Calculated properties

Compound  System  Functional  Remark  Isotropic ²⁹Si hyperfine coupling a [MHz]  Axial ²⁹Si hyperfine coupling b (A∥ = a + 2b) [MHz]
c-silicon  Ta in an interstitial position, charge +1, spin 1, about C3v symmetry, nucleus: Si with 4 Si at 2.35 to 2.44 Å and 1 Ta at 2.75 Å, 2.75 Å from the atom with the most spin, mean of 3 alike  PBEsol on HSE06 geometries  the ground state is unsure; sensitive to the k-mesh; the isotropic part lacks core polarization  -3.20  -5.25